Crystal  Space group  System  Theory  Remark  Result
beta-Si₃N₄  #176  germanium–silicon defect pair (Ge_Si–Si_N), q = +3, point group Cs  r2SCAN  -  bond length Si-N (the shortest at the defect) 1.661 Å; net spin moment 0 μB
GaAs  F-43m  C on Ga's site at the antiphase boundary on (110), after sliding sideways from the ideal structure, charge +1, relative to its site in the bulk  HSE06 on r²SCAN geometries (VASP)  not checked against measurements; the reference site may not be converged  site energy (0.9 Å from the fault's middle, beside 1 Ga and 3 As) -0.822 eV; site energy (3.0 Å from the fault's middle, beside 4 As) 0.101 eV
scission of the bond between Al and CH₃CH(CH₂)CH₃ in Al(CH₃CH(CH₂)CH₃)2(acac)* giving Al(CH₃CH(CH₂)CH₃)(acac)* + CH₃CH(CH₂)CH₃* on the Al/Ir-terminated IrAl(110) slab  -  acac: acetylacetonate  r²SCAN+rVV10//rev-vdW-DF2  the same calculation in rev-vdW-DF2 missed its lab check; DFT didn't follow the whole path  activation barrier from the adsorbed reactant 0.25 eV; energy of the transition state relative to the gas-phase reactant -2.03 eV
reaction RuO4* → RuO3* + O* on Al-terminated RuAl(100) precovered with 6.5 CH3 per nm²  -  supercell area of 1.07 nm²  harmonic transition-state theory on r²SCAN+rVV10//rev-vdW-DF2  the same calculation in rev-vdW-DF2 missed its lab check on clean surfaces' barriers; the surface itself rearranges; the layer rearranges into a higher form than its reference, and a lower one may exist; the barrier may be too high, as the path starts above the reactants' lowest state; the saddle has no imaginary mode on a rigid slab; may be too fast, as any rise to the separated fragments isn't counted  log10 of the forward rate constant in s⁻¹ (200 °C) -0.5; log10 of the forward rate constant in s⁻¹ (300 °C) 1.9; log10 of the forward rate constant in s⁻¹ (400 °C) 3.5
gas-phase dissociative ionization e⁻ + InH3(NHMe2) → InH2(NHMe2)⁺ + H + 2 e⁻  -  -  ωB97M-V//ωB97X-D3(BJ)  not checked against measurements  thermochemical threshold energy at 0 K 8.64 eV
monoclinic HfO₂  #14  nitrogen–vacancy defect pair (N_O–Va_O), charge 0, spin 1/2, on the O site with 4 Hf at a mean 2.20 Å and the O site with 3 Hf at a mean 2.08 Å, about C1 symmetry, nucleus: Hf with 5 O at 2.07 to 2.17 Å and 1 N at 2.12 Å, 4.1 Å from the atom with the most spin  HSE06  -  net spin on the atom (in its Voronoi cell) 0.171 electrons; net s spin on the atom (in its PAW sphere) 0.002 electrons; net p spin on the atom (in its PAW sphere) 0.004 electrons; net d spin on the atom (in its PAW sphere) 0.063 electrons
rutile TiO2 with 2 Al for Ti and 1 O vacancy in 8 formula units  -  lowest arrangement found, (101) film clamped to the lattice of RuO2, space group P1, the ideal rutile cell's axes, single domain at 0 K and fixed strain  r²SCAN+rVV10 with PBEsol's Born charges and ε∞  this method missed its lab check; undoped rutile TiO2 comes out much too soft  mean static permittivity 42.6; static permittivity normal to the film 59.3; static permittivity along a 31.1; static permittivity along b 29.6; static permittivity along c 67.0
Si-H cleavage by H2O(l) in SiH₂(SiH₃)-H (cluster model for Si)  -  3 additional explicit water molecules, pure water, direct pathway without an adduct  r²SCAN-D4/SMD//B3LYP-D4  this method missed its lab check; the change with temperature is unreliable  log10 of the Eyring rate per bond in s⁻¹ (80 °C, in pure water) -5.0; log10 of the Eyring rate per bond in s⁻¹ (160 °C, in pure water) -3.3
antipolar orthorhombic (Pbca) ZrO2 with Ge on 6.25% of the cation sites  -  clamped to the polar phase's (111) plane at -1% biaxial strain, in its own lowest orientation, one quasi-random Zr30Ge2O64 cell  HSE06 on r²SCAN+rVV10 geometries  not checked against measurements  energy relative to the polar Pca21 film 19.7 meV per formula unit
amorphous In-Ga-Zn oxide (In:Ga:Zn = 2:1:3)  -  O atom (bonded to 1 Ga and 2 Zn; to 1 Ga and 3 Zn without the defect; 1.47 Å from the defect) at interstitial H (charge +1; as a hydroxyl; nearest metals Zn at 2.3 Å, Zn at 2.3 Å, Zn at 2.7 Å, Zn at 2.7 Å and Ga at 2.8 Å)  r2SCAN  such values missed their lab check; a learned potential made the glass  quadrupole coupling C_Q of ¹⁷O 4.35 MHz; field-gradient asymmetry η 0.84
near-interface Si dangling bond with three N back-bonds at Si₃N₄ on both polar faces of GaN  -  5.1 Å into the amorphous Si3N4 from interface 2, the N face, (000-1), of GaN against Si3N4, total charge 0, reaction: Si• + HF → Si-F + H  LC-ωPBE + transition-state theory with a kT/h prefactor  one path at one site in one model; a higher saddle may be missing; more than one step, with one saddle converged; not checked against measurements  log10 of the zero-point-corrected reverse rate per second (at 125 °C) 2.5; log10 of the zero-point-corrected reverse rate per second (at 400 °C) 7.0
Ni(111)-adsorbed Si(CH₃)(N(C(CH₃)(NCH₃))(CH₃))  -  -  r²SCAN+rVV10//rev-vdW-DF2  the same calculation in rev-vdW-DF2 missed its lab check  formation energy (against CH4(g), NH3(g), SiH4(g) and H2(g)) 2.51 eV
amorphous In₂O₃  -  O atom (bonded to 4 In at 2.08 to 2.40 Å), quenched, defect-free, sample ID 1  HSE06 on r²SCAN geometries  such values missed their lab check; a learned potential made the glass  quadrupole coupling C_Q of ¹⁷O 4.21 MHz
a-InGaZnO₄ cooled at a rate of 270 × 10¹² K/s  -  O atom (neighbours Ga at 1.87 Å (which has 4 O), Ga at 1.94 Å (5 O), Zn at 1.99 Å (6 O), Ga at 2.17 Å (4 O); 2.43 Å from the defect) at interstitial H (charge -1; as H on metal; nearest metals Ga at 1.6 Å, Ga at 2.2 Å, In at 2.2 Å, Ga at 2.8 Å and Zn at 3.0 Å)  HSE06 on r²SCAN geometries  such values missed their lab check; a learned potential made the glass; usually not the lowest form at this charge  quadrupole coupling C_Q of ¹⁷O -3.35 MHz; field-gradient asymmetry η 0.82
tetragonal (P42/nmc) ZrO₂ co-doped with Y on 6.25% and Si on 3.12% of the cation sites, with compensating vacancies on 1.56% of the O sites  -  0 GPa, Zr₂₉Y₂SiO₆₃ quasirandom supercell, single configuration  r2SCAN  not checked against measurements  shortest edge of the pseudocubic cell 5.105 Å; middle edge of the pseudocubic cell 5.123 Å; longest edge of the pseudocubic cell 5.221 Å
an isolated pair of neutral Na and P atoms  -  lowest electronic state found, relative to the separate atoms  scalar-relativistic LDA  not checked against measurements  interaction energy (0.35 Å apart) 1083.5 eV; interaction energy (0.4 Å apart) 789.0 eV; interaction energy (0.45 Å apart) 599.5 eV; interaction energy (0.5 Å apart) 471.1 eV; interaction energy (0.6 Å apart) 275.1 eV; interaction energy (0.7 Å apart) 158.5 eV
AlN(101̄0) surface with every topmost Al capped by one NH₂ and every topmost N by one H  -  Mo atom (in ClMoO2; bonded to 2 O and Cl, and to 2 N of the surface) of the adsorbed product of the step N-H* + MoO2Cl2 → N-MoO2Cl* + HCl, at a coverage of 1.08/nm²  HSE06 ΔSCF on r²SCAN+rVV10 geometries  its lab check passed, but had no case like this; its calibration, in a metal, may not carry over; the product may have lower forms; less sure, as electrons probably drifted into a level that the hole pulls down; functionals disagree widely; less sure for a transition metal in a compound  core-level Mo 3d5/2 binding energy (from the vacuum level of the adsorbate-free surface, calibrated to one measured line) 236.49 eV
Cl⁻ + Si(SiH₃)Cl₂⁺ ion-pair channel of gas-phase Si(SiH₃)Cl₃ under electron impact  -  -  r²SCAN-D4//ωB97X-D3(BJ)  not checked against measurements  thermochemical threshold energy at 0 K 8.31 eV
hydroxylated monoclinic ZrO2(001), with 7.5 bridging OH per nm²  -  reaction O-H* + O-HfCl3* → (O)2HfCl2* + HCl (later ligand exchange; following O-H* + HfCl4 → O-HfCl3* + HCl; the grafted Hf is bonded to two O and one OH of the surface), 1.07 nm² cell  transition-state theory on RPBE//r²SCAN+rVV10  r2SCAN+rVV10 missed its lab check on barriers; a lower path may exist; the products lie above the transition state; the saddle may be that of another motion  log10 of the rate constant of crossing the barrier in s⁻¹ (100 °C) -7.2; log10 of the rate constant of crossing the barrier in s⁻¹ (200 °C) -2.8; log10 of the rate constant of crossing the barrier in s⁻¹ (300 °C) 0.1; log10 of the rate constant of crossing the barrier in s⁻¹ (400 °C) 2.1
clean (111) facet of Cu  -  reaction HfCpCl3 → Hf(C5H5)Cl2* + Cl* (HfCpCl3 = trichloro(cyclopentadienyl)hafnium), surface cell area 0.88 nm²  r²SCAN+rVV10  this method missed its lab check on barriers  activation barrier (from the adsorbed state) 0.08 eV; transition-state energy (relative to the separated reactants) -1.09 eV
gas-phase reaction MoF4 + NH3 → MoF3(NH2) + HF  -  -  CCSD(T)//PBE0-D3(BJ)  not checked against measurements; the saddle lies below the separated products; the barrier from the reactants' complex may be much higher  activation enthalpy at 298 K (one step, from separated reactants) 12.9 kJ/mol
α-quartz SiO₂  #154  oxygen–silicon divacancy (Va_O–Va_Si), charge +1, spin 1/2, about C1 symmetry, nucleus: O with 1 O at 1.32 Å and 1 Si at 1.90 Å, part of the defect and with the most spin  r²SCAN on HSE06 geometries  this charge is never the stable one; in a test radical the isotropic part was over 25% off the all-electron value  isotropic ¹⁷O hyperfine coupling a -72.7 MHz; axial ¹⁷O hyperfine coupling b (A∥ = a + 2b) -85.8 MHz
gaseous Pd(CO)4  -  name: tetracarbonylpalladium  ωB97X-D3(BJ)  -  zero-point energy 0.792 eV
an antiparallel bilayer of HfSe2 on ZrSe2 in AbC BaC stacking  -  sites lettered from the bottom, anions in capitals, strained to a common lattice  HSE06-D3(BJ) on r²SCAN+rVV10 geometries  not checked against measurements  electrostatic potential step (vacuum above minus below) -34.0 mV